rhombohedral AuGaO2 [R-3m, #166], temperature: 300, grain: 50 by Boltzmann equation in PET-MAD, on a structure that the potential relaxed and DFT didn't => mean phonon thermal conductivity κph at 300 K and 50 nm grain size from the Boltzmann transport equation with a machine-learned interatomic potential 10.21 W m⁻¹ K⁻¹
PdPtSe2 [Pmmm], temperature: 300, grain: 50 by Boltzmann equation in PET-MAD, on a structure that the potential relaxed and DFT didn't => mean phonon thermal conductivity κph at 300 K and 50 nm grain size from the Boltzmann transport equation with a machine-learned interatomic potential 8.60 W m⁻¹ K⁻¹